Calculated properties

Crystal & Space group & Method & Result \\
\hline
Al3O4F & Cc & r²SCAN & average on-site force constant of Al 352 N/m; average on-site force constant of O 312 N/m; average on-site force constant of F 145 N/m \\
Ba1 F7 Ta1 & Pa-3 & r²SCAN & average on-site force constant of Ba 84 N/m; average on-site force constant of Ta 725 N/m; average on-site force constant of F 147 N/m \\
Mg1 O13 Te6 & R-3 & r²SCAN & average on-site force constant of Mg 126 N/m; average on-site force constant of Te 399 N/m; average on-site force constant of O 198 N/m \\
Hf2 Pd4 Sb4 Zr1 & I-42m & r²SCAN & average on-site force constant of Hf 173 N/m; average on-site force constant of Zr 175 N/m; average on-site force constant of Pd 151 N/m; average on-site force constant of Sb 149 N/m \\
Al1 K1 O12 P4 & C2/m & r²SCAN & average on-site force constant of K 30 N/m; average on-site force constant of Al 317 N/m; average on-site force constant of P 1061 N/m; average on-site force constant of O 410 N/m \\
Sn3SbF9 & Pbcm & r²SCAN & average on-site force constant of Sn 164 N/m; average on-site force constant of Sb 311 N/m; average on-site force constant of F 86 N/m \\
half-Heusler ThPtSn & - & r²SCAN & average on-site force constant of Th 177 N/m; average on-site force constant of Pt 88 N/m; average on-site force constant of Sn 110 N/m \\
B-type Y$_{2}$O$_{3}$ & - & r²SCAN & average on-site force constant of Y 246 N/m; average on-site force constant of O 163 N/m \\
Fe2P-type Pd$_{2}$Ge & - & r²SCAN & average on-site force constant of Pd 116 N/m; average on-site force constant of Ge 139 N/m \\
SnI2 & C2/m & r²SCAN+rVV10 & average on-site force constant of Sn 44 N/m; average on-site force constant of I 42 N/m \\
chalcopyrite CuInS2 & I-42d & r²SCAN & average on-site force constant of Cu 56 N/m; average on-site force constant of In 153 N/m; average on-site force constant of S 142 N/m \\
Mg2In2Se5 & P-3m1 & r²SCAN+rVV10 & average on-site force constant of Mg 66 N/m; average on-site force constant of In 149 N/m; average on-site force constant of Se 106 N/m \\
Au1 La1 O2 & P6$_{3}$/mmc & r²SCAN & average on-site force constant of La 169 N/m; average on-site force constant of Au 188 N/m; average on-site force constant of O 167 N/m \\
Mn1 Se3 Zr1 & P2$_{1}$/m & r²SCAN+rVV10 & average on-site force constant of Mn 71 N/m; average on-site force constant of Zr 141 N/m; average on-site force constant of Se 107 N/m \\
Ba3Ta6Si4O26 & P-62m & r²SCAN & average on-site force constant of Ba 86 N/m; average on-site force constant of Ta 504 N/m; average on-site force constant of Si 757 N/m; average on-site force constant of O 279 N/m \\
Ge1 S2 & I-42d & r²SCAN & average on-site force constant of Ge 259 N/m; average on-site force constant of S 151 N/m \\